First-principles data

## MgNSe3 (space group No. 148), atomically thin sheet, 1 layer
DFT-LDA results
VBM depth below vacuum: 5.70 eV

## InCu3O2 (space group P2), (100) surface, 13.7 Å film
DFT (PBE) results
surface energy per unit area: 0.41 J/m²

## tantalum vanadium carbide (TaVC2) (space group No. 123), (110) slab, 6.5 Å film
DFT (r2SCAN) results
WF: 3.74 eV

## GeSiN2O(010) surface (space group No. 9), 11.4 Å film
SevenNet-0 (machine-learned potential) results
surface energy per unit area: 1.76 J/m²

## In2AlN3 (space group P3m1), neutral N vacancy (next to 3 Al and 1 In), 24-atom cell, from the pure elements
DFT (PBE) results
remark: doubtful: it includes the strain energy of another functional's geometry
ΔE_f: 3.16 eV

## hafnium zirconium tin oxide (Hf2ZrSnO8) (space group No. 47), neutral hafnium vacancy (site 2 of 2), 24-atom cell
PW91 results
total magnetization of the cell: 4 μB
largest single-site spin moment (m_max): 0.453 μB

## Ni2GeSi(010) surface (space group No. 26), 5.7 Å film
DFT-LDA results
remark: doubtful: it includes the strain energy of another functional's geometry
surface energy per unit area: 2.26 J/m²

## intermetallic PdAg3(11-20) surface (space group No. 187), 4.2 Å film
DFT (PBEsol) results
mean NN distance: 2.726 Å
z_max − z_min of the slab's atomic positions: 2.764 Å
minimum distance between any two atoms: 2.554 Å

## GeBiSbSe4 (space group No. 160)
DFT-LDA results
remark: doubtful: the gap is so narrow that the bands may be inverted
hole effective mass (harmonic mean over directions): 0.164 m0

## HFeSe2 (space group No. 58)
PET-OMat-S (machine-learned potential) results
G_Hill: 69.13 GPa
Hill-averaged Young's modulus: 171.0 GPa

## AlBN2 (space group R3m), neutral Al-on-B antisite, 28-atom cell
DFT (PBEsol) results
calculated widest DOS gap near the Fermi level E_F: 2.951 eV
calculated highest occupied to lowest unoccupied eigenvalue gap: 2.951 eV

## InAlO3 (space group Cm)
DFT (PBEsol) results
crystal density: 5.675 g/cm3
mean NN distance: 1.898 Å
a-axis length: 12.04 Å
lattice parameter b: 3.137 Å
lattice parameter c: 5.915 Å
angle between the a and c axes of the conventional cell: 96.02 degrees